DFT results

Within RPBE, the Σ3 (55-1)/(117)[1-10] asymmetric tilt grain boundary in fcc Cu (elongated normal to the grain boundary at 0 K with transverse dimensions constrained, 53-site bicrystal of least width 2.5 Å, boundaries separated by 13 Å, 450 eV plane-wave cutoff, strain based on the clean bicrystal's length, positive values tensile) (remark: not fully relaxed) is found to have a stress along the loading direction at 15% strain of 8.3 GPa.